{"compound": "tetragonal strontium titanium oxide", "system": "point defect Se_{Ti}, 1 out of 8", "method": "AM05", "remark": "doubtful: it includes the strain energy of another functional's geometry", "ΔE_sub [eV]": 9.04}
{"compound": "trigonal Zr2Hf3Se7Te3", "space_group": "No. 156", "system": "point defect S_{Se} (site 6 of 7), 1 out of 21", "method": "rVV10", "ΔE_sub [eV]": -0.61}
{"compound": "tetragonal hafnium germanate", "space_group": "No. 113", "system": "point defect Si_{Ge}, 1 out of 4", "method": "PET-MAD-S 1.6+D3(BJ) (machine-learned potential)", "ΔE_sub [eV]": -2.67}
{"compound": "trigonal Al2Ta5ZrC4", "space_group": "No. 164", "system": "point defect Ti_{Ta} (site 3 of 3), 1 out of 20", "method": "optPBE-vdW", "ΔE_sub [eV]": -0.85}